At the transition-state theory on r²SCAN+rVV10 level, the reaction Ru(EtCp)(NC4H4) → Ru(EtCp)* + NC4H4* (Ru(EtCp)(NC4H4) = (ethylcyclopentadienyl)(pyrrolyl)ruthenium) on clean Ru(0001) surface (cell footprint 1.01 nm², gas pressure set to 10 Pa) (remark: this method missed its lab check on sticking probabilities; a higher saddle may lie on the way; crowded by its periodic images; the adsorbed molecule has a nearly broken bond) shows a log10 of the prefactor of the reaction from the adsorbed state in s⁻¹ (250 °C) of 13.6 and a log10 of the rate constant of the reaction from the adsorbed state in s⁻¹ (250 °C) of 6.3. According to transition-state theory on r²SCAN+rVV10, the reaction O-H* + MoCl5 → O-MoCl4* + HCl at a full inhibitor layer of methanesulfonic acid (bound by MeSO3H + OH* → CH3SO3* + H2O; 3.4 per nm²), less one molecule per cell, on amorphous SiO2 with 4.1 OH per 100 Å² of surface (cell footprint 1.45 nm², gas pressure set to 10 Pa) (remark: not checked against measurements; an unconfirmed saddle; one patch of a glass that a learned potential made; the slab has a lower form; with estimated vibrations) has a log10 of the prefactor of the reaction from the adsorbed state in s⁻¹ (400 °C) of 13.2 and a log10 of the rate constant of the reaction from the adsorbed state in s⁻¹ (400 °C) of -0.5. At the transition-state theory on r²SCAN+rVV10 level, the reaction O-[C4H12NSi]* + AlMe2(OiPr) → O-AlMe(OiPr)* + [C4H12NSi]Me (AlMe2(OiPr) = isopropoxodimethylaluminium) at a full inhibitor layer of bis(dimethylamino)dimethylsilane (bound by SiMe2(NMe2)2 + H* → SiC4H12N* + C2H7N; 1.8 per nm²) on amorphous Al2O3 with 7.2 OH per 100 Å² of surface (cell footprint 1.11 nm², gas pressure set to 10 Pa) (remark: not checked against measurements; one patch of a glass that a learned potential made; the slab has a lower form; with estimated vibrations) shows a log10 of the prefactor of the reaction from the adsorbed state in s⁻¹ (250 °C) of 13.1 and a log10 of the rate constant of the reaction from the adsorbed state in s⁻¹ (250 °C) of -13.1. At the transition-state theory on r²SCAN+rVV10 level, the reaction MoO2Cl2 → MoO2Cl2* (between the inhibitors) at a full inhibitor layer of butylamine (bound by BuNH2 → C4H10N* + ½ H2; 5.9 per nm²), less one molecule per cell, on bare Mo(110) (1.54 nm² cell, gas at 10 Pa) (remark: not checked against measurements; from a constrained structure, not a true saddle; the adsorbed precursor is ionized, so this holds only at about one per cell; the inhibitors move aside, over an unknown barrier; the top may be a constrained point on the way into the layer; with estimated vibrations) shows a log10 of the prefactor of the reaction from the adsorbed state in s⁻¹ (400 °C) of 12.2 and a log10 of the rate constant of the reaction from the adsorbed state in s⁻¹ (400 °C) of 3.4.